Calculated properties

| Crystal | Symmetry | Case | Method | Remark | Result |
|---|---|---|---|---|---|
| SnSi7 | R3 | +1.5% biaxial strain in the (0001) plane | SCAN0 | - | energy relative to the unstrained cell 4.580 meV/atom; mean in-plane stress, positive in tension 2.461 GPa |
| GaAlN2 | I-42d | -0.75% biaxial strain in the (001) plane | HSE06 hybrid DFT | - | volume 10.8 Å³/atom |
| Pt$_{4}$W | I4/m | - | GGA-PBEsol | - | density of states within about 0.4 eV of the Fermi level 0.818 states/eV per atom; highest zone-centre vibration of the computed cell 182.5 cm⁻¹ |
| Cu2ZnSiS4 | Pc | - | r2SCAN meta-GGA | without LO-TO splitting | highest zone-center phonon frequency 511 cm-1 |
| Cd$_{2}$CuTi$_{6}$ | Fmmm | - | LDA (VWN) | doubtful: it includes the strain energy of another functional's geometry | energy of mixing from Ti2Cd and Ti2Cu in the I4/mmm structure 38.28 meV/atom |
| AgCu2SiS4 | I-42m | - | HSE06 hybrid DFT | - | calculated band gap 0.00 eV |
| HfGeO$_{4}$ (hafnium germanate) | P-42$_{1}$m | - | GGA-PBEsol | - | lowest optical phonon at the zone centre (negative if imaginary) 85.26 cm⁻¹; mean electronic relative permittivity 4.795; long-wavelength refractive index (mean over directions) 2.190; birefringence (extraordinary less ordinary index) 0.120 |
| CMgZr$_{3}$ | Pm-3m | - | r2SCAN meta-GGA | - | volume 19.4 Å³/atom |
| Au$_{4}$K$_{4}$SSe$_{2}$Te | Imm2 | - | HSE06 hybrid DFT | - | volume 32.3 Å³/atom |
| HgPd$_{2}$Pt$_{2}$ | Immm | - | rev-vdW-DF2 | - | density of states within about 0.2 eV of the Fermi level 1.198 states/eV per atom |
| BaLaNaO$_{6}$W | F-43m | - | r2SCAN meta-GGA | - | calculated band gap 2.96 eV |
| Ba2MgS2I2 | I4/mmm | - | GGA-PBEsol | - | static dielectric constant 12.1 |
| Cd$_{5}$Ni$_{4}$Pd$_{2}$Zn | I4/mmm | external pressure of 1.5 GPa | LDA (VWN) | - | density of states within about 0.4 eV of the Fermi level 0.423 states/eV per atom |
| BiPO$_{4}$ (bismuth phosphate) | I4$_{1}$/a | cell parameters taken from BiVO$_{4}$ | WC | - | calculated smallest direct gap 3.056 eV |
| Ga3AlNP3 | Pmm2 | - | HSE06 hybrid DFT | - | calculated smallest direct gap 1.504 eV; hole mass (harmonic mean over directions) 0.300 m_e; shear modulus (Hill average) 60.91 GPa; Young's modulus (Hill average) 152.9 GPa; Poisson's ratio (Hill average) 0.255; Vickers hardness (empirical estimate) 9.198 GPa |
| AlCuNbW | Pmm2 | cell parameters taken from NbWIrCu | HISS | - | density of states within about 0.2 eV of the Fermi level 0.408 states/eV per atom; mean Fermi velocity 4.329 10⁵ m/s |
| AgAl$_{2}$CuO$_{4}$ | P-6m2 | superlattice, 1/1 stacking | GGA-PBEsol | - | static dielectric constant 10.1 |
| CdMgTe$_{3}$Zn | Imm2 | - | GGA-PBEsol | - | hole mass (harmonic mean over directions) 0.261 m_e; shear modulus (Hill average) 15.27 GPa; Young's modulus (Hill average) 40.85 GPa; Poisson's ratio (Hill average) 0.338; longitudinal speed of sound in a polycrystal 3.495 km/s |
| ordered Mg$_{0.5}$Cd$_{0.5}$O | R-3m | - | LAK | - | formation energy -2.13 eV/atom |
| Ru6ZnSi | P4/mmm | - | rMS-RPBEl | - | formation energy 0.04 eV/atom |
| Al$_{3}$NiTi$_{2}$ | P3m1 | - | PET-OMat-S (machine-learned potential) | - | shear modulus (Hill average) 37.84 GPa; Young's modulus (Hill average) 100.7 GPa; elastic constant C11 137.4 GPa; elastic constant C12 76.56 GPa; elastic constant C13 64.97 GPa; elastic constant C33 218.9 GPa |
| AuS$_{2}$Sc | R3m | - | MACE-MPA-0 (machine-learned potential) | - | bulk modulus 85 GPa |
| AlAuCuGa | Cmme | - | r2SCAN meta-GGA | - | volume 15.8 Å³/atom |
| rhombohedral zinc indium sulfide | R3m | (0001) biaxial strain, ε = +1.5% | DFT-LDA | - | lowest optical phonon at the zone centre (negative if imaginary) 34.48 cm⁻¹ |